Q: What does r2SCAN give for calcium palladium oxide (CaPdO3) (Pnma)?
A: The hole effective mass along a is 1.6 m0, the c-axis hole effective mass is 2.5 m0 and the hole effective mass along [010] is 6.5 m0.

Q: What does r2SCAN+rVV10 give for cesium scandium selenide (CsScSe2) (R-3m)?
A: The in-plane (ab) hole effective mass is 0.44 m0 and the c-axis hole effective mass is 4.5 m0.

Q: What does r2SCAN give for thallium silver fluoride (Tl2AgF7) (Cmmm)?
A: The c-axis hole effective mass is 29 m0 and the hole effective mass along [010] is 42 m0.

Q: What does r2SCAN+U give for barium thulium cobalt oxide (BaTm2CoO5) (Pnma)?
A: The hole effective mass along a is 30 m0 and the hole effective mass along [010] is 42 m0.

Task: estimate the r2SCAN result for Ga2TeS2 (Cc).
Answer: hole effective mass at 3 degrees from the crystallographic c direction 0.47 m0, hole effective mass m_h* at 3° from the (100) normal 2.4 m0 and hole effective mass along [010] 2.6 m0

Q: What does r2SCAN give for AgVWO6 (P-31c)?
A: The in-plane (ab) hole effective mass is 1.3 m0 and the c-axis hole effective mass is 0.60 m0.

Task: estimate the r2SCAN result for strontium tungsten nitride (SrWN3) (C2/m).
Answer: effective mass of holes at 5° to the a-axis 0.92 m0, hole effective mass along [010] 3.8 m0 and m_h* (5° from c*) 4.7 m0

Task: estimate the r2SCAN result for Ce2CdN2Te2 (P4_2/nmc).
Answer: in-plane (ab) hole effective mass 0.45 m0 and c-axis hole effective mass 1.6 m0

Task: estimate the r2SCAN+U result for potassium manganese oxide (K3MnO3) (P2_1/c).
Answer: [101] hole mass 12 m0 and hole effective mass along [010] 30 m0

Task: estimate the r2SCAN+U+rVV10 result for cesium lithium iron chloride (CsLiFe2Cl8) (C2/m).
Answer: hole effective mass along [010] 1.9 m0, effective mass of holes at 5° to the a-axis 6.0 m0 and m_h* (5° from c*) 44 m0

Task: estimate the r2SCAN+rVV10 result for meridianiite (MgSO4·11H2O).
Answer: effective mass of holes at 6° to the a-axis 33 m0

Q: What does r2SCAN+U+rVV10 give for manganese titanium chloride (MnTiCl6) (P-31m)?
A: The in-plane (ab) hole effective mass is 7.9 m0 and the c-axis hole effective mass is 29 m0.